TaRhCoZn (#216), (110)-oriented surface, 6.4 Å film by r²SCAN (remark: doubtful) => work function φ 4.63 eV
Sc₈CS₄ (#166), Zr_Sc (4-fold site), 3.12% Zr by PBEsol => near-Fermi-level density of states (DOS, window half-width ≈ 0.4 eV) 0.550 states/eV per atom
TiNiGe₂ (#129) by MACE-MPA-0 (machine-learned potential) => Voigt–Reuss–Hill shear modulus 64.19 GPa, Hill Young's modulus E_H 163.7 GPa, C11 190.4 GPa, C12 95.83 GPa, C13 95.73 GPa, C33 146.6 GPa
rubidium hydrosulfide (RbHS) (#160), (11-20)-oriented surface, 12.9 Å film by r²SCAN => valence band maximum below the vacuum level 4.79 eV